Computed values

a Σ7(123) grain boundary in W with C in hole 1 by PET-MAD (a learned potential) → segregation energy normalised per defect -2.14 eV, excess volume per unit grain boundary area 0.446 Å
In for Ge in the film (site 17, with 5 Ti, 1 Ge and 3 Si as neighbours) at a contact of amorphous Ti0.50(Si,Ge)0.50 on Si0.5Ge0.5, wide sample 3 by a tunnelling model on r2SCAN (VASP, unrelaxed) → log10 of the specific contact resistivity in Ω·cm² -9.03
P dopant occupying Si site 1 in layer 5 of an amorphous Ti0.62(Si,Ge)0.38 contact to Si0.5Ge0.5 (1 Ge and 3 Si nearest neighbors, sample 3) by HSE06 + SOC → E_seg (bulk → site) -0.838 eV, n-SBH change -0.797 eV
O2 on monolayer rhodium supported on iridium (111) at a strain of -4.5% and an oxygen coverage of 1/2 monolayer by BEEF-vdW (VASP) → energy barrier for O2 dissociation 0.77 eV, dissociative adsorption energy of O2 -0.229 eV, work function before O2 adsorption 6.66 eV
Σ5(310) grain boundary in Cu with O for its roomy atom and S for its tight atom by PET-MAD (a learned potential) → segregation energy normalised per defect -1.11 eV, excess volume per unit grain boundary area 1.37 Å
Σ9(221) grain boundary in Ir with H in hole 1 and H in hole 2 and H in hole 3 by DFT-r2SCAN → segregation energy normalised per defect -0.722 eV, excess volume per unit grain boundary area 0.584 Å
Mo Σ5(310) GB with interstitial O (site 3) and with C and O substituting for Mo at the large- and small-volume sites, respectively by LDA (SIESTA, unrelaxed, minimal basis) → specific resistance 1.104 fΩ m²
O on Mo(110) exposed to 30 L O2 at 300 K by BEEF-vdW (VASP) → adsorption energy of the last O atoms added -3.06 eV, average E_ads of O -3.62 eV
O-covered V(110) under a strain of +2% by HSE06 (our DFT code) → adsorption energy of oxygen at a coverage of 1/4 ML -5.83 eV, differential O adsorption energy from 1/4 to 1/2 ML -4.72 eV, differential adsorption energy of oxygen on going from 1/2 to 1 monolayer -3.64 eV, ΔΦ at 1/4 ML -0.37 eV
O2 on O-covered Ru(0001) (θO = 3/4 ML) at a strain of -3% by the mean of r2SCAN and BEEF-vdW → energy barrier for O2 dissociation 0.78 eV, dissociative adsorption energy of O2 -2.18 eV, work function before O2 adsorption 6.55 eV
sample 1 of the Si/amorphous Ti0.62Si0.38 junction with Si replaced by Sn at site 15 of the film (neighbour shell of 7 Ti and 1 Si) by r2SCAN (VASP, relaxed, spin orbit: False) → E_seg (bulk → site) 0.872 eV, n-SBH change 0.000827 eV, change in volume relative to the undoped structure 8.57 Å3
Al for Si in the film (site 11, with 7 Ti and 3 Si as neighbours) at a contact of amorphous Ti0.50(Si,Ge)0.50 on Si0.5Ge0.5, wide sample 3 by r2SCAN (VASP, relaxed) → E_seg (bulk → site) -0.879 eV, n-SBH change 0.0234 eV, change in volume relative to the undoped structure 3.87 Å3
O adlayer formed by exposing a monolayer of Pd on Ru(0001) to 100 langmuir of O2 at 300 K by BEEF-vdW (VASP) → adsorption energy of the last O atoms added -0.618 eV, average E_ads of O -0.612 eV
a Σ5(310) grain boundary in Mo with C in hole 3, in a 2-fold cell by PET-MAD (a learned potential) → segregation energy normalised per defect -2.30 eV, excess volume per unit grain boundary area 0.316 Å
Cu Σ5(310) GB (form II) by LDA (CP2K, unrelaxed, minimal basis) → specific resistance 0.2155 fΩ m²
Sb for Si in plane 3 (site 4, with 4 Si as neighbours) at a contact of amorphous Ti0.50Si0.50 on Si, sample 14 by HSE06 (VASP, unrelaxed) → E_seg (bulk → site) -0.672 eV, n-SBH change -0.408 eV
Tl jump along Si¹⁺→O→Si⁴⁺ (crossing no. 34, θ(Si–O–Si) = 164°) in SiO2/Si(110) interface structure A strained by -3.8% by PET-MAD (a learned potential) → formation energy with the atom's chemical potential taken in crystalline Si 1.75 eV, energy change ΔE of the diffusion jump 1.78 eV
O* on the Ta(110)-supported Al monolayer by PET-MAD (a learned potential) → adsorption energy of oxygen at a coverage of 1/4 ML -5.54 eV, differential O adsorption energy from 1/4 to 1/2 ML -5.49 eV, differential adsorption energy of oxygen on going from 1/2 to 1 monolayer -6.00 eV, ν⊥(O) at 1/4 ML 320 cm-1
chemisorbed oxygen on Ni(111) by r2SCAN (VASP) → adsorption energy of oxygen at a coverage of 1/4 ML -2.42 eV, differential O adsorption energy from 1/4 to 1/2 ML -1.62 eV, differential adsorption energy of oxygen on going from 1/2 to 1 monolayer 0.0875 eV, ΔΦ at 1/4 ML 0.93 eV, ν⊥(O) at 1/4 ML 524 cm-1
Σ11(113) grain boundary in Ir with O in hole 2 and F for its roomy atom and B for its tight atom, in a 2-fold cell by PET-MAD (a learned potential) → segregation energy normalised per defect -0.978 eV, interfacial energy of the grain boundary -1.46 J/m², excess volume per unit grain boundary area 1.46 Å
O hopping along Ge(for Si³⁺)-CH2(for O)-Si⁴⁺ at a Si(001)/SiO2 interface, model A (across 1: Si-O-Si 118°) at +3.0% strain by PET-MAD (a learned potential) → formation energy with the atom's chemical potential taken in crystalline Si 1.78 eV, energy barrier for the hop 0.851 eV
Σ3(112) grain boundary in Cu with C at interstitial site 1 by LDA (Quantum ESPRESSO, on a learned potential's structure) → segregation energy normalised per defect -0.416 eV, interfacial energy of the grain boundary 0.294 J/m²
elimination of CF3COF from (H3C)3Si-OCF2CF3 by OrbMol (a learned potential, on PBE0 structures) → barrier 1.525 eV, ΔEr 0.074 eV
B-doped a-Ti0.33Si0.67/Si contact (sample 3, dopant on Si site 2 in plane 3, with 4 Si neighbors) by a tunnelling model on HSE06 + SOC (our DFT code) → log10 of the specific contact resistivity in Ω·cm² -9.38
chemisorbed oxygen on Rh(111) by r2SCAN (VASP, four layers) → adsorption energy of oxygen at a coverage of 1/4 ML -2.08 eV, differential O adsorption energy from 1/4 to 1/2 ML -1.71 eV, differential adsorption energy of oxygen on going from 1/2 to 1 monolayer -0.769 eV
Sb for Ge in plane 1 (site 2, with 1 Ti, 1 Ge and 2 Si as neighbours) at a contact of amorphous Ti0.62(Si,Ge)0.38 on Si0.5Ge0.5, sample 2 by r2SCAN (VASP, relaxed, spin orbit: False) → E_seg (bulk → site) -1.11 eV, n-SBH change -0.295 eV, change in volume relative to the undoped structure 16.7 Å3
a Σ9(221) grain boundary in Cu with S for its tight atom by r2SCAN (our DFT code, on a learned potential's structure) → specific resistance 0.6864 fΩ m²
Al-doped a-Mo0.33Si0.67/Si contact (sample 3, dopant on Si site 1 in plane 4, with 4 Si neighbors) by a tunnelling model on r2SCAN (VASP, relaxed, force limit: 0.01) → log10 of the specific contact resistivity in Ω·cm² -9.41
Ga-doped a-Co0.50Si0.50/Si contact (sample 3, dopant on Si site 1 in plane 3, with 4 Si neighbors) by HSE06 (our DFT code, unrelaxed) → E_seg (bulk → site) -0.229 eV, n-SBH change 0.502 eV
Ga-doped a-Ni0.50Si0.50/Si contact (sample 3, dopant on Si site 1 in plane 3, with 4 Si neighbors) by HSE06 + SOC → E_seg (bulk → site) -0.106 eV, n-SBH change 0.355 eV
Si hop via Si0–Si2+–O at the (001) Si/SiO2 interface (model A, entry 12, d_Si–Si = 2.33 Å, θ_Si–O–Si = 138°) by PET-MAD (a learned potential) → energy change ΔE of the diffusion jump 0.0134 eV, energy barrier for the hop 1.90 eV
(10-13) grain boundary in Ru with S substituted at the large-volume site by PET-MAD (a learned potential) → segregation energy normalised per defect 0.0076 eV, excess volume per unit grain boundary area 0.818 Å